DFT results

crystal  system  method  remark  decimal logarithm of the equilibrium constant K at 25 °C
the aqueous equilibrium [TeO(OH)2(H2O)] + C2H2O4 ⇌ [Te(C2HO4)(OH)3] + H2O  ligand, in any protonation state: oxalate  r2SCAN-D4/SMD//B3LYP-D4 with no outer waters  not checked against measurements, and ωB97M-V/SMD's mean absolute error on binding constants is 9.3 log units  5.8